At the PET-MAD-S 1.6 (machine-learned potential) level, ordered Zr₀.₂₅Hf₀.₇₅Si (space group Pm) (remark: without LO-TO splitting) shows a top optical phonon of 409 cm⁻¹.